Calculated properties

Crystal & System & Theory & Result \\
\hline
C₅H₅N on bare Ir(111) & molecular adsorption, coverage 0.98 nm⁻² & rev-vdW-DF2 & closest bonding distance of adsorbate C to surface Ir 2.19 Å \\
acac adsorbed on Si-terminated IrSi(011) (axes b < a < c) & acac: acetylacetonate & rev-vdW-DF2 & shortest interfacial C–Ir bond, adsorbate C to surface Ir 2.18 Å; shortest interfacial O–Si bond, adsorbate O to surface Si 1.69 Å; longest C-C bond length in the adsorbate 1.52 Å; r$_{max}$(C–O), adsorbate-internal bonds 1.46 Å \\
adsorbed cyclic C(CH$_2$CH$_3$)CH$_2$CH$_2$CH$_2$CH$_2$ on the IrAl(110) surface exposing both Al and Ir & - & rev-vdW-DF2 & shortest interfacial C–Ir bond, adsorbate C to surface Ir 2.23 Å; longest C-C bond length in the adsorbate 1.55 Å \\